DFT results

With r2SCAN+rVV10, we obtain for Cs$_{2}$PbCu$_{2}$Cl$_{6}$ (C2/m, No. 12) an electron effective mass of 0.39 m_e.